* Cs2ZnO2 (I4/mmm): r2SCAN density ρ 4.49 g/cc, energy relative to competing phases 35 meV/atom, cohesive energy 3.09 eV per atom
* Ag10CdSb (C2/m): r2SCAN density ρ 9.89 g/cc, energy relative to competing phases 32 meV/atom, cohesive energy 2.68 eV per atom, electronic DOS g(EF) 0.23 per eV per atom
* monoclinic Y2SiO5 (P21/c): PBEsol density ρ 4.81 g/cc [observed: Y2SiO5 (C2/c): density 4490 kg/m³ (I2/a setting)]
* tetragonal NdIr2P2 (P4/nmm): r2SCAN density ρ 11.83 g/cc, electronic DOS g(EF) 0.30 per eV per atom
* rhombohedral SrCa4O5 (R-3m): r2SCAN density ρ 3.77 g/cc, energy relative to competing phases 18 meV/atom, cohesive energy 5.59 eV per atom
* B2 IrAl (Pm-3m): r2SCAN+rVV10 density ρ 13.67 g/cc, energy relative to competing phases -139 meV/atom, cohesive energy 6.69 eV per atom, electronic DOS g(EF) 0.18 per eV per atom [observed: density 13.709 g/cm³ (X-ray)]
* 12R-PbI2: r2SCAN+rVV10 density ρ 6.01 g/cc, energy relative to competing phases -732 meV/atom, cohesive energy 2.74 eV per atom [observed: PbI2 (P-3m1): density 6.12 g/cm³ (specific gravity), cohesive energy 140.5 kcal/mol (298 K)]
* Na4BaO3 (C2/m): r2SCAN density ρ 3.55 g/cc, energy relative to competing phases 36 meV/atom, cohesive energy 3.53 eV per atom
* tetragonal ReAlSi (P4/nmm): LDA density ρ 10.11 g/cc
* orthorhombic Na3SbS4 (Cmc21): r2SCAN density ρ 2.84 g/cc, energy relative to competing phases -14 meV/atom, cohesive energy 3.14 eV per atom
* rhombohedral HgSnF6 (R-3): r2SCAN+rVV10 density ρ 6.20 g/cc, energy relative to competing phases -23 meV/atom, cohesive energy 3.52 eV per atom
* Dion–Jacobson RbLaNb2O7 (Imma): r2SCAN density ρ 5.16 g/cc, energy relative to competing phases 11 meV/atom, cohesive energy 6.50 eV per atom
* rhombohedral Li3Ca3Cu2P2 (R3m): r2SCAN density ρ 2.82 g/cc, cohesive energy 3.24 eV per atom, electronic DOS g(EF) 0.297 per eV per atom
* BaRu2B2 (I4/mmm): r2SCAN density ρ 6.63 g/cc, cohesive energy 5.77 eV per atom, electronic DOS g(EF) 0.478 per eV per atom
* tetragonal Fe2CoNi (P4/mmm): r2SCAN density ρ 8.31 g/cc, energy relative to competing phases 75 meV/atom, cohesive energy 4.77 eV per atom, electronic DOS g(EF) 1.07 per eV per atom
* Sr3SnSe4 (Pmm2): r2SCAN+rVV10 density ρ 4.85 g/cc, energy relative to competing phases 26 meV/atom, cohesive energy 4.40 eV per atom